Simulation summary

When Li$_2$TiTeO$_6$ [#225] is calculated with mBJ, the median of the energy distribution of optical transitions is 7.440 eV.
When YZnBC [#129] is calculated with DFT (r2SCAN), the ab-plane electron-phonon resistivity at 300 K is 24.13 micro-ohm cm, the phonon contribution to the c-axis resistivity at 300 K is 21.95 micro-ohm cm, the electron-phonon coupling strength λ is 0.604 and the electron mean free path at 300 K is 6.370 nm.